Calculated properties

Calculations on a surface Hf atom (bonded to 5 O, and to Cl of the adsorbate; 1.7 Å below the adsorbate-free surface's top heavy atom) beside reacted HCl (split into Cl (on Hf) and H (on O)) on bare a-HfO$_{2}$ (coverage 0.84 × 10¹⁴ cm⁻²) with r2SCAN ΔSCF on r2SCAN+rVV10 geometries (remark: its lab check passed, but had no case like this; one small patch, and a learned potential made the glass; other products may be lower; less sure for a transition metal in a compound) yield a Hf 4f7/2 chemical shift referenced to the substrate's own Hf 4f7/2 line of 0.31 eV, a ΔBE_initial(Hf 4f7/2) vs. substrate peak of 0.25 eV and a final-state contribution to the Hf 4f7/2 core-level shift relative to the substrate peak of 0.06 eV.
With r2SCAN, we obtain for Ag at the Mo(110)/bcc Ta(110) coincidence interface (one solute per 0.63 nm² of interface, lattice-matched at 9:8 surface cells with a 19.5° twist, mismatch strain of 1.1% and 1.1% taken up by Ta) (remark: not checked against measurements; an idealized interface, with no sites tried inside the Ta; an atom of the conductor has entered the other material) a solute energy on the Ta cleavage surface minus that on a substitutional site in bulk Mo (negative means segregation) of -3.40 eV.
With r2SCAN+rVV10, we obtain for wurtzite Al$_{0.67}$Sc$_{0.33}$N co-doped with Zn on 8.33% of cation sites and O on 8.33% of anion sites (unstressed, one Al$_{28}$Sc$_{16}$Zn$_{4}$N$_{44}$O$_{4}$ SQS, uniform polarity inversion across the flat-layer hexagonal state) a saddle-point volume per cation site of 22.17 Å³, a lattice parameter ratio c/a of the transition-state structure of 1.286 and a computed bandgap energy (at the transition state) of 2.0 eV.
With HSE06-D3(BJ)//r2SCAN+rVV10 with a CCSD(T) cluster correction, we obtain for the reaction NH3 → NH2* + H* (dissociative adsorption) on SiO$_{2}$(0001) (α-quartz, bare, siloxane termination) (1.44 nm² surface cell) (remark: r2SCAN+rVV10 missed its lab check on barriers; another bond may react more easily; may be largely strain; the saddle may be that of another motion) a largest minimum-to-saddle energy rise of 2.37 eV, an E(TS) − E(separated reactants) of 2.22 eV, a barrier of the reverse reaction (largest minimum-to-saddle energy rise) of 0.38 eV and an overall barrier E$_{b}$ (biggest climb from any state to a downstream state in the energy diagram) of 2.37 eV.